Computed values

Q: What does r2SCAN give for Fe3Ge (Pm-3m) (at 600 K) (remark: metallic, and in good metals electrons carry most of the heat; by PBEsol, their part is 31 W/(m K) at 300 K; the lattice part leaves out scattering by electrons, so may be too high)?
A: The lattice thermal conductivity κL is 6.6 W m-1 K-1, the phonon thermal conductivity of the isotopically pure crystal is 6.7 W m-1 K-1, the κph with boundary scattering for 100 nm grains is 6.1 W m-1 K-1, the phonon thermal diffusivity is 2.0 mm²/s, the constant-volume heat capacity is 3.30 MJ/(m³ K) and the heat-capacity-weighted anharmonic linewidth-to-frequency ratio in percent is 2.1.

Experiment gives GeSb2Te4 (amorphous) a refractive index of 4.1 (film, at 650 nm).
Q: What does r²SCAN and r²SCAN+rVV10 give for GST-124 (GeSb₂Te₄) (Pbam)?
A: The high-frequency dielectric constant is 17.6, the ionic dielectric constant is 8.16, the optical index n is 4.20, the linear birefringence is 0.591, the electronic zero-frequency reflectivity R(0) is 0.379 and the electronic contribution to the polarizability is 47.3 Å³ per formula unit.